crystal  case  theory  remark  result
Y,Gd-codoped polar orthorhombic (Pca2_1) ZrO2 with Y on 3.12% and Gd on 3.12% of the cation sites and compensating vacancies on 1.56% of the O sites  σ = 0, one Zr30YGdO63 SQS supercell, coherent polarization reversal with polar/spacer layer exchange  r2SCAN meta-GGA  not checked against measurements  barrier height for polarization switching 32.4 meV per formula unit; reaction energy of polarization switching, E_final − E_initial, without dopant rearrangement 15.5 meV per formula unit; Psp (half the switching charge along c) 45.3 μC cm⁻²
hydrolysis of the Si–F bond of Si(OH)3-F in water  with 1 more explicit water, in pure H2O, adduct-forming associative path  ωB97M-V/C-PCM//B3LYP-D4  this method missed its lab check; the change with temperature is unreliable  log₁₀(k_TST/s⁻¹) per bond (pure H₂O, 80 °C) -3.7; log₁₀(k_TST/s⁻¹) per bond (pure H₂O, 160 °C) -2.1
amorphous ternary oxide containing gallium and zinc in a mole ratio of 5 to 1  O atom (bonded to 2 Ga and 1 Zn at 1.83 to 2.06 Å), non-defective cell, melt-quench realization 6  r²SCAN with semicore states  such values missed their lab check; a learned potential made the glass  ¹⁷O quadrupole coupling constant (C_Q) -3.82 MHz
the gas-phase protolysis GeH(NH2)3 + NH3 → Ge(NH2)4 + H2  -  PW6B95-D3(BJ)//ωB97X-D3(BJ)  -  enthalpy of reaction at 298 K -15.8 kJ mol⁻¹